Computed values

Cd3ZnSeTe3 (Pm), neutral Zn vacancy, 32-atom cell
functional: DFT (PBEsol)
average outward displacement of the defect's nearest neighbors: -0.183 angstrom
maximum displacement of a host atom from its unrelaxed position: 0.240 angstrom

Sr3MgO (Pm-3m), V_O⁰ center, supercell size: 40 atoms
functional: DFT (r2SCAN)
average outward displacement of the defect's nearest neighbors: 0.175 angstrom
maximum displacement of a host atom from its unrelaxed position: 0.175 angstrom

NbWS3Te (Pm), V_Nb⁰ center, supercell size: 36 atoms
functional: r2SCAN+D3(BJ)
average outward displacement of the defect's nearest neighbors: -0.010 angstrom
maximum displacement of a host atom from its unrelaxed position: 0.273 angstrom

TiRh2Si (I4/mmm), Rh_Ti⁰ center, supercell size: 32 atoms
functional: DFT (r2SCAN)
average outward displacement of the defect's nearest neighbors: -0.007 angstrom
maximum displacement of a host atom from its unrelaxed position: 0.128 angstrom